Computed values

transition-state theory on rev-vdW-DF2//r²SCAN+rVV10 predicts that the reaction Ru(acac)3 → Ru(acac)2* + acac* (Ru(acac)3 = tris(acetylacetonato)ruthenium) at a full inhibitor layer of aniline (bound by aniline → C6H6N* + ½ H2; 1.9 per nm²) on clean Ru(0001) surface (1.57 nm² supercell, gas pressure 10 Pa) (remark: not checked against measurements; an unconfirmed saddle; its electronic state is in doubt; with estimated vibrations) has a decadic logarithm of the rate coefficient in s⁻¹ for reaction out of the adsorbed state at 250 °C of -4.4.
rev-vdW-DF2//r²SCAN+rVV10 gives the reaction [C6H5N]H* + Ta(NMe2)5 → [C6H5N]Ta(NMe2)4* + HNMe2 (Ta(NMe2)5 = pentakis(dimethylamido)tantalum) at a full inhibitor layer of aniline (bound by aniline → C6H6N* + ½ H2; 5.4 per nm²) on clean Cu(111) surface (supercell area of 1.48 nm²) (remark: not checked against measurements; a lower path may exist; an inhibitor lifts off the surface, over an unknown barrier; from a constrained structure, not a true saddle; includes a rearrangement of the surface; its electronic state is in doubt) a TS energy relative to separated reactants of 7.77 eV and a reaction barrier from the adsorbed state of 8.33 eV.